Simulation summary

Ge$_5$SSe$_2$Te$_2$ in Cm, monoclinic, under biaxial strain of -4.5% in the (001) plane, other dimensions fixed
functional: LDA
strain-induced change in total energy: 36.89 meV/atom
average in-plane stress (tensile positive): -6.392 GPa